| Crystal | Case | Method | Remark | ⁷¹Ga quadrupole coupling constant (C_Q) [MHz] | EFG asymmetry parameter η |
|---|---|---|---|---|---|
| InGaZnO₄ in the amorphous state | Ga atom (with a share of the trapped electrons; neighbours O at 1.86, 1.89 and 1.91 Å; nearest metal Ga at 2.71 Å; 1.53 Å from the defect) at an O vacancy (charge 0; the missing O was bonded to 1 In, 2 Ga and 1 Zn; nearest metals Ga at 1.5 Å, Ga at 1.7 Å, Zn at 2.2 Å, In at 2.4 Å and Ga at 3.5 Å) | r²SCAN | such values missed their lab check; a learned potential made the glass | -7.6 | 0.77 |